When gaseous RhI4 (name: rhodium tetraiodide) is calculated with ωB97X-D3(BJ), the q_Hirshfeld(Rh) is 0.23 e, the lowest net atomic charge on I from Hirshfeld population analysis is -0.10 e, the maximum I partial atomic charge (Hirshfeld) is -0.02 e, the Hirshfeld spin density on Rh is 0.53, the lowest Hirshfeld spin population among the iodine atoms is 0.06 and the highest I Hirshfeld spin population is 0.17.
We ran ωB97M-V/SMD//B3LYP-D4 with 12 explicit outer waters on C4H5O5⁻ = C4H4O5²⁻ + H⁺ in water (ligand, in any protonation state: L-malate) (remark: the method's mean absolute error on like measurements is 1.1 log units) and found that its pKa value at 25 °C is 3.4 and its standard Gibbs free energy change for the reaction at 25 °C is 19.5 kJ mol⁻¹.
When a single Ne atom on free-standing single-layer 1H-WS2 with a monovacancy in the upper S plane (at the transition state for permeation) is calculated with r2SCAN+rVV10, the height above the sheet's mid-plane is -0.61 Å, the lateral offset from the center of the defect is 1.82 Å, the Bader charge q on the Ne atom is -0.13 e, the d_min(guest Ne–sheet W) is 2.17 Å, the aperture widening (avg. in-plane shift of nearest atoms away from guest) is 0.30 Å and the largest shift in position of a sheet atom is 0.34 Å.
We ran LAK on r2SCAN geometries on an O atom (bonded to 1 In and 3 Zn; 2.80 Å from the defect) at an O vacancy holding two H (charge 0; as two H on metals; the missing O was bonded to 2 In and 2 Zn; nearest metals Zn at 1.8 Å, Zn at 2.0 Å, In at 2.2 Å, Ga at 3.4 Å and Ga at 3.5 Å) in a-InGaZnO4 (cooling rate 270 K/ps) (remark: such values missed their lab check; a learned potential made the glass; includes a lasting rearrangement of the glass; the sign means little, as η is near 1) and found that its C_Q (e²qQ/h) of ¹⁷O is 1.14 MHz.
When Mg replacing Ti in tetragonal lead titanate (space group P4mm) is calculated with DD-RSH-CAM (remark: may be too deep), the emission FWHM at 300 K for electron capture in charge state -1 is 0.61 eV.
We ran ωB97X-D3(BJ) on gaseous InF(OH)⁺ (singlet, cation of: fluoro(hydroxo)indium) and found that its harm. freq. (mode 1/6, ascending) is 147 cm⁻¹, its harm. freq. (mode 2/6, ascending) is 164 cm⁻¹, its harm. freq. (mode 3/6, ascending) is 659 cm⁻¹, its harm. freq. (mode 4/6, ascending) is 774 cm⁻¹, its harm. freq. (mode 5/6, ascending) is 910 cm⁻¹ and its harm. freq. (mode 6/6, ascending) is 3798 cm⁻¹.
We ran harmonic transition-state theory on r2SCAN+rVV10//rev-vdW-DF2 on dissociation of adsorbed TaCl3 into TaCl2* and Cl* on Si-terminated TaSi2(10-12) (remark: the same calculation in rev-vdW-DF2 missed its lab check on barriers; the saddle is mainly another motion than the bond's breaking) and found that its lg(k_rev/s⁻¹) at 300 °C, site-normalised, unit coverages is 7.3 and its log10 of the reactive uptake coefficient per gas-surface collision at T = 300 °C is 0.0.
When HfCl4 adsorbed on Si(100)-(2×1), with one NH2 and one H on each dimer, and every NH2 on the same side of the row (coverage 0.85 per nm², intact) is calculated with RPA+rSE@PBEsol//r2SCAN+rVV10 (remark: not checked against measurements), the adsorption energy E_ads (negative = exothermic) is -1.97 eV.
When the reaction Co(CH3NC(CH3)NCH2)* → Co* + CH3NC(CH3)NCH2* on Co(0001) is calculated with rev-vdW-DF2, the Co-N bond length in the transition state (breaking bond) is 2.59 Å, the absolute value of the transition-state imaginary frequency, frozen slab is 64 cm⁻¹, the Q_ads^TS (Bader, net) is -0.59 e and the change in forward activation energy on including zero-point energy is 0.02 eV.
We ran ωB97M-V without VV10//ωB97X-D3(BJ) on gaseous SiMe3(dmae) (name: (2-dimethylaminoethoxy)trimethylsilane) and found that its μ_tot is 1.76 D.
We ran scalar-relativistic Hartree-Fock on a two-atom system of uncharged Ag and Tl in free space (zero of energy at infinitely separated atoms, lowest electronic state obtained) (remark: not checked against measurements) and found that its E_int at R = 0.4 Å is 8417.6 eV, its E_int at R = 0.45 Å is 5880.3 eV, its E_int at R = 0.5 Å is 4244.6 eV, its E_int at R = 0.6 Å is 2374.9 eV, its E_int at R = 0.7 Å is 1376.1 eV and its E_int at R = 0.8 Å is 817.8 eV.
We ran r²SCAN on wz-GaN:Zn,Sn with 12.5% Zn and 12.5% Sn as percentages of all cation sites (cell and ions relaxed to zero stress, single Ga36Zn6Sn6N48 SQS cell) (remark: not checked against measurements) and found that its cell length a is 3.236 Å and its lattice parameter c is 5.256 Å.
We ran a collision-limit estimate on ωB97M-V//PBE0-D3(BJ) on the gas-phase reaction GaCl3(PMe3) → GaCl3 + PMe3 (remark: not checked against measurements) and found that its log10 of an upper bound on the high-pressure rate constant in s⁻¹ at 200 °C is 2.2, its log10 of an upper bound on the high-pressure rate constant in s⁻¹ at 300 °C is 5.0 and its log10 of an upper bound on the high-pressure rate constant in s⁻¹ at 400 °C is 7.0.
We ran GGA-PBEsol on wz-AlN:Zn,Ti with 4.17% Zn and 4.17% Ti as percentages of all cation sites (zero stress, single Al44Zn2Ti2N48 SQS, homogeneous polarization switching via the nonpolar h-BN-like phase) (remark: not checked against measurements) and found that its ferroelectric switching energy barrier is 174.0 meV per formula unit, its total energy change on polarization reversal with the dopant configuration frozen is 1.8 meV per formula unit and its c-axis spontaneous polarization, half the polarization change on switching is 132.2 μC/cm².
We ran r2SCAN+rVV10//rev-vdW-DF2 on CH3CH2CH3 adsorbed on the Ni/Si-terminated NiSi(111) surface (remark: the same calculation in rev-vdW-DF2 missed its lab check on binding energies) and found that its harmonic Gibbs free energy of adsorption at 10 Pa and 200 °C is 0.71 eV, its harmonic Gibbs free energy of adsorption at 10 Pa and 300 °C is 0.92 eV and its harmonic Gibbs free energy of adsorption at 10 Pa and 400 °C is 1.12 eV.
When a C atom (bonded to 3 H and N; one of 9 alike) of intact adsorbed Ta(NMe2)5 on pristine Mo(110) (areal coverage of 0.89 per square nanometer) is calculated with PBEsol ΔSCF on r2SCAN+rVV10 geometries (remark: its lab check passed, but had no case like this; partly dissociated, with a bond stretched by over 18%; at best metastable, as a reacted form is lower), the EB(C 1s) (EF = 0, calibrated to one experimental line) is 285.40 eV.
When a C atom (in C3H5O2; bonded to 2 O and C) of reacted EtCOOH (split into C3H5O2 (on Ti) and H (on Ti)) on pristine TiN (100) facet (areal coverage of 0.86 per square nanometer) is calculated with r2SCAN+rVV10 (remark: other products may be lower), the shortest C–O bond length is 1.26 Å, the C-O bond length (max) is 1.27 Å, the bonded C–C distance is 1.51 Å and the vertical position with respect to the top non-H surface atom prior to adsorption is 2.6 Å.
We ran DD-r2SCAN + one-dimensional multiphonon theory with HSE06 coupling on the O self-interstitial in alpha-alumina (total magnetic moment 2 μB for q = +2 and 1 μB for q = +1) (remark: the same atoms are lower as another defect; the spin is unsure; the carrier changes its orbital on the way; from an extrapolated curve; such values missed their lab check badly, and real capture can be far faster) and found that its direct NMP hole capture cross section, 300 K, charge state +1 is 5.8e-19 cm².
We ran r²SCAN on the F dopant at the O site of amorphous Ga-Zn-O with cation ratio Ga:Zn = 1:2 (charge -1, as a fluoride ion, with two electrons trapped near it, with F bonded to Ga at 1.93 Å, Zn at 2.13 Å, Zn at 2.32 Å) (remark: a learned potential made the glass) and found that its harmonic wavenumber of the highest localised defect vibration (host immobilised) is 412 cm⁻¹ and its net Bader charge of that fluorine atom is -0.81 e.
We ran r2SCAN+rVV10 on one Kr atom in amorphous SiO2 of low density (at one cell's lowest site, centred 3.49 Å from the nearest atom of the undisturbed glass, closest contact Kr to O 3.51 Å, at rest) (remark: the glass is a bond-switching model) and found that its krypton partial charge from Bader analysis is 0.01 e, its largest shift in position of a host atom is 0.01 Å and its glass-network distortion energy ΔE_dist is 0.00 eV.
We ran r2SCAN+rVV10 on polar orthorhombic (Pca21) HfO2 with Y on 12.5% of the cation sites and compensating vacancies on 3.12% of the O sites ((111) film at 0% biaxial strain, one quasi-random Hf28Y4O62 cell, single domain, axis 1 the long one and 3 along the polarization as counted from fluorite) (remark: not checked against measurements) and found that its elastic tensor component C11 is 346 GPa, its elastic tensor component C22 is 389 GPa, its elastic tensor component C33 is 392 GPa, its elastic tensor component C23 is 133 GPa, its elastic tensor component C13 is 115 GPa and its elastic tensor component C12 is 148 GPa.
We ran CCSD(T)//PBE0-D3(BJ) on the gas-phase reaction ZrMe(OMe)3 → ZrMe(OMe)2 + OMe (remark: not checked against measurements) and found that its bond strength as the dissociation enthalpy at T = 298 K is 498.9 kJ mol⁻¹.
When the reaction GaCH3(g) → GaCH3* (adsorption of a growth species) on clean InN(10-10) surface (lateral cell area of 1.61 nm²) is calculated with RPBE//r2SCAN+rVV10 (remark: not checked against measurements), the energy of adsorption (negative when energetically favourable) is -2.15 eV.
We ran optB88-vdW//rev-vdW-DF2 on decomposition of surface-bound cyclo[C(C(C)(CH3))CHCC(C)CHCH] to adsorbed cyclo[C(C(C)(CH2))CHCC(C)CHCH] and adsorbed H over Ru(10-11) (remark: not checked against measurements) and found that its energy of reaction with all species adsorbed separately is 0.16 eV.